Calculated properties

monoclinic Hf1 S16 Sn6 Zr1 (space group Cm, monoclinic)
functional: r2SCAN+D3(BJ)
enthalpy of mixing ΔH_mix from the P3m1 end members ZrSn₃S₈ and HfSn₃S₈: 0.037 meV atom⁻¹